Computed values

BEEF-vdW, with its ensemble's spread gives Li3N (space group P6/mmm) an energy of formation of -0.39 eV/atom. As measured, it has a formation enthalpy of -0.4265 eV/atom (298 K).